First-principles data

[r²SCAN] Ta5Ru (space group C2/m): intraband plasma frequency = 5.88 eV, Fermi-surface rms average of vF = 5.81 ×10⁵ m/s, ρ0λ product = 8.95 ×10⁻¹⁶ Ω m², lowest Drude plasma frequency = 4.86 eV, largest intraband plasma frequency = 6.34 eV, ρλ product along the best axis = 7.73 ×10⁻¹⁶ Ω m²
[r2SCAN+rVV10] La3MgBi5 (space group P63/mcm): intraband plasma frequency = 2.65 eV, Fermi-surface rms average of vF = 3.67 ×10⁵ m/s, ρ0λ product = 31.0 ×10⁻¹⁶ Ω m², lowest Drude plasma frequency = 2.41 eV, largest intraband plasma frequency = 3.07 eV, ρλ product along the best axis = 23.3 ×10⁻¹⁶ Ω m²
[r²SCAN] Y2CoIr4Si3 (space group P-4m2, no. 115): intraband plasma frequency = 3.07 eV, Fermi-surface rms average of vF = 3.62 ×10⁵ m/s, ρ0λ product = 20.6 ×10⁻¹⁶ Ω m², lowest Drude plasma frequency = 2.15 eV, largest intraband plasma frequency = 3.44 eV, ρλ product along the best axis = 16.8 ×10⁻¹⁶ Ω m²
[r²SCAN] SrCu5In (space group I-4m2, no. 119): intraband plasma frequency = 4.59 eV, Fermi-surface rms average of vF = 6.33 ×10⁵ m/s, ρ0λ product = 15.9 ×10⁻¹⁶ Ω m², lowest Drude plasma frequency = 4.35 eV, largest intraband plasma frequency = 4.70 eV, ρλ product along the best axis = 15.3 ×10⁻¹⁶ Ω m²